[r2SCAN+rVV10] monoclinic indium monoselenide: E_exfol = 22.5 meV/Å², exfoliation energy without dispersion correction = 7.5 meV/Å²
[r2SCAN+U+rVV10] Co3Si4O10(OH)2 in P-1: E_exfol = 15.8 meV/Å², exfoliation energy without dispersion correction = 2.6 meV/Å²